First-principles data

| Crystal | Symmetry | Method | Remark | Bulk modulus [GPa] | lab value |
|---|---|---|---|---|---|
| CuGe2Te3 | Imm2 | PET-OMat-S (machine-learned potential) | - | 44 | - |
| Mn4 S1 Se1 Te3 Zn1 | Cm | MACE-MPA-0 (machine-learned potential) | not the ground state | 42 | - |
| Hf1 Ni1 Ti2 | P4/mmm | hybrid DFT (HSE06) | - | 133 | - |
| InGa6As7 | I-4m2 | PET-MAD-S 1.6 (machine-learned potential) | - | 61 | - |
| CaMgScWO6 | Cm | DFT (PBEsol) | - | 174 | - |
| Ca1 O2 Zn1 | P3121 | BEEF-vdW | - | 97 | - |
| AlB2 | P6/mmm | DFT-LDA | - | 197 | bulk modulus 170 GPa |
| Ag1 Ga5 Ta2 | P4/mmm | DFT (PBEsol) | - | 138 | - |
| Au8 Cu1 Mn3 | C2/m | SevenNet-0 (machine-learned potential) | - | 108 | - |
| Sn2SiGe | Imm2 | DFT (PBEsol) | - | 56 | - |
| Rh1 Se1 Y1 | F-43m | SevenNet-0 (machine-learned potential) | - | 101 | - |
| Al3P2As | P3m1 | PET-OMat-S (machine-learned potential) | - | 77 | - |